Computed values

With PBEsol, we obtain for the (11-20) surface of rhombohedral Ca3O4Sr [R-3m, no. 166] (5.2 Å film) a conduction band minimum below the vacuum level of 1.79 eV.
With PBE, we obtain for orthorhombic tungsten ditelluride [Pmn21, no. 31] a density of states within about 0.4 eV of the Fermi energy of 0.286 states/eV per atom.
Calculations on the (10-11) surface of rosiaite-type strontium metaantimonate (3.5 Å film) with PBEsol yield a surface energy per unit area of 0.90 J m⁻².
With PBEsol, we obtain for a neutral missing Zr atom (V_Zr) in tetragonal zirconium silicon telluride [P4/nmm, no. 129] (24-atom cell, from the pure elements) a defect formation energy of 4.30 eV.
With LDA, we obtain for substitutional Bi on the Te site (Bi_Te) (site 3 of 8) in monoclinic Mo3Te8Ti [Pm, no. 6] (12.5% Bi) a density of states within about 0.4 eV of the Fermi energy of 0.573 states/eV per atom.
Calculations on the (11-20) surface of WC-type NbN [P-6m2] (8.8 Å film) with PBEsol yield an avg. NN distance rNN of 2.142 Å, a height difference between the highest and lowest nuclei in the film of 7.152 Å and a minimum atomic pair distance r_min of 2.043 Å.
With PBEsol, we obtain for the (100) surface of orthorhombic Al2LaO6Sc [Imm2, no. 44] (7.9 Å film) (remark: doubtful: the cell's symmetry or starting geometry may have kept it from a lower structure) an ionization potential (IP) of 6.31 eV.
Calculations on cubic scandium nitride with RPBE yield a density of states within about 0.2 eV of the Fermi energy of 0.022 states/eV per atom.
With HSE06@PBE, we obtain for a (10-10) film of GaSb (about 11 Å thick, with P for the outermost Sb) an ionization potential (IP) of 5.17 eV.
With PBE, we obtain for a neutral interstitial H atom (H_i) in monoclinic GePt4Si3 [Pm, no. 6] (32-atom cell, from the pure elements) (remark: doubtful: it includes the strain energy of another functional's geometry) a defect formation energy of 1.55 eV.
Calculations on a 2D sheet of MoTe4W with PBEsol yield a theoretical bandgap energy of 0.00 eV.
With SevenNet-0+D3(BJ) (machine-learned potential), we obtain for K2TaNbO6 [Fm-3m] a cell volume per atom of 13.0 Å3/atom.
Calculations on CsTlClI [P4mm] with r2SCAN+D3(BJ) (remark: doubtful: it includes the strain energy of another functional's geometry) yield an enthalpy of formation of -1.57 eV/atom.
With rigid-ion Morse (force field), we obtain for the (001) surface of clinoenstatite-type magnesium metagermanate (7.7 Å film) a surface energy per unit area of 1.70 J m⁻².
With SevenNet-l3i5+D3(BJ) (machine-learned potential), we obtain for the (11-20) surface of rhombohedral scandium aluminate [R3m, no. 160] (6.4 Å film) a surface energy per unit area of 1.66 J m⁻².
Calculations on monoclinic CaCl8Mg3 [C2/m, no. 12] with PBE+D3 (remark: doubtful: it includes the strain energy of another functional's geometry) yield an enthalpy of formation of -2.08 eV/atom.
With r2SCAN, we obtain for trigonal Ge5Si6Sn [P3m1, no. 156] a theoretical E_LUMO − E_HOMO of 0.058 eV.
With PBEsol, we obtain for trigonal Ni2SSe [P3m1, no. 156] a density of states within about 0.4 eV of the Fermi energy of 0.685 states/eV per atom.
With PBE+D3(BJ), we obtain for triclinic Al5Cu2 [P-1, no. 2] a theoretical bandgap energy of 0.00 eV.
Calculations on the (100) surface of orthorhombic Al2As2InP [Imm2, no. 44] (4.1 Å film) with PBE yield a surface energy per unit area of 0.53 J m⁻².
With PBE, we obtain for the (100) surface of orthorhombic Ag2Ga2SrZr [Imm2, no. 44] (6.4 Å film) a surface energy per unit area of 1.03 J m⁻².
Calculations on Ba3PbS2O10 [Cm] with SevenNet-l3i5 (machine-learned potential) yield a bulk modulus K of 32 GPa.
Calculations on the (100) surface of ScIn3Te4 [I-42m] (8.3 Å film) with LDA yield an ionization potential (IP) of 5.27 eV.
Experiment gives CdS (P63mc) an electron affinity of 4.5 eV (approximate value). With HSE06, we obtain for the (110) surface of zinc-blende CdS [F-43m] (16.7 Å film) a conduction band minimum below the vacuum level of 4.27 eV.